Calculated properties

crystal	case	method	remark	result
elementary step cyclo[CH(SiCl)CHCHCHCH]_ads → Cp_ads + SiCl_ads at the silicon-terminated NiSi<sub>2</sub>(111) surface	-	rev-vdW-DF2	-	Si-C distance in the transition state (breaking bond) 2.15 Å; magnitude of the transition state's imaginary frequency (rigid slab) 90 cm-1; net Bader charge on the adsorbate in the transition state -0.20 e; zero-point correction to the forward barrier -0.04 eV
TiO<sub>2</sub> (anatase, 12 f.u.) with 2 of the Ti sites occupied by Al and 1 of the O sites vacant	lowest in energy of the arrangements tried, relaxed to σ<sub>ij</sub> = 0, C2/m space group, indexed on the ideal anatase cell with a ≤ b	GGA-PBEsol	the same calculation in PBEsol on the r2SCAN+rVV10 structure missed its lab check	optical permittivity along a 5.83; optical permittivity along b 5.58; optical permittivity along c 5.59
amorphous In-Ga-Zn-O (In:Ga:Zn = 1:2:1)	Ga atom (bonded to 5 O; 2.38 Å from the defect) at interstitial H (charge +1; as a hydroxyl; nearest metals Ga at 2.4 Å, Ga at 2.4 Å, Zn at 2.4 Å, Ga at 2.7 Å and Zn at 2.9 Å)	LAK on r2SCAN geometries	such values missed their lab check; a learned potential made the glass; the sign means little, as η is near 1	quadrupole coupling C_Q of ⁷¹Ga -13.0 MHz
amorphous Al<sub>2</sub>O<sub>3</sub> surface with 7.2 OH groups per nm² after chemisorption of Mo(C<sub>6</sub>H<sub>6</sub>)<sub>2</sub> as Mo(C<sub>6</sub>H<sub>6</sub>)* with elimination of C<sub>6</sub>H<sub>6</sub>	reaction Mo(C6H6)* + H2 → MoH(C6H6)* + H* (with that H on an atom that held the fragment), 1.11 nm² slab cell, gas phase at 10 Pa	transition-state theory on optB88-vdW//r2SCAN+rVV10	not checked against measurements; a lower path may exist; one patch of a glass that a learned potential made; the precursor's own reaction is doubtful; the saddle may be that of another motion; the slab has a lower form; with estimated vibrations	log10 of the rate constant of the reaction from the adsorbed state in s⁻¹ (250 °C) -6.0